Calculated properties

The (010) surface of Mg3 S1 Se2 [Cc] (terminated by Mg2Se2 over Mg2SeS, from the bulk band edges) was studied in HSE06, where its IP equals 6.9 eV. Within r2SCAN, the (1-10) surface of O7 P2 Sn1 [P-1] (terminated by O over O and PO, from the bulk band edges) is found to have an IP of 9.6 eV. Within HSE06, the (100) surface of Na3POS3 [Cmc21] (ending in Na over S, from the bulk band edges) is found to have an IP of 6.0 eV. The (10-11) surface of calcite (CaCO3) (terminated by half a layer of CaO2 over CO, from the bulk band edges) was studied in r2SCAN, where its IP equals 6.4 eV. Within r2SCAN+U, the (001) surface of LaFeO3 perovskite [Pnma] (terminated by 2 O over O, from the bulk band edges) is found to have an IP of 5.7 eV. The (010) surface of Br3 Cs1 Eu1 [Pnma] (terminated by half a layer of CsBr over Br, from the bulk band edges) was studied in r2SCAN+rVV10, where its IP equals 2.7 eV. Within HSE06, the (10-14) surface of Cd1 S1 [R3m] (terminated by Cd over S, from the bulk band edges) is found to have an IP of 6.9 eV. In experiments on Cd1 S1 (phase not stated), the ionisation energy is 7.26 eV (photothreshold). Within HSE06, the (011) surface of Gd1 La7 O12 [I212121] (terminated by LaO2 over O, 2 La, O, LaO2 and La4O6, from the bulk band edges) is found to have an IP of 5.1 eV. The (001) surface of C3H8Cl5N2NaO2Os [P-1] (terminated by H over C, H, half a layer of C, half a layer of H, half a layer of C, N, N and H, from the bulk band edges) was studied in r2SCAN+rVV10, where its IP equals 4.2 eV. Within HSE06, the (001) surface of Mg1 P2 [P43212] (terminated by Mg over P, from the bulk band edges) is found to have an IP of 5.0 eV. Within r2SCAN, the (21-31) surface of As1 Te3 V3 [P63/m] (terminated by V over Te, from the bulk band edges) is found to have an IP of 5.0 eV. The (0001) surface of ilmenite-type ZnMnO3 (terminated by Zn over 3 O, from the bulk band edges) was studied in HSE06, where its IP equals 7.2 eV.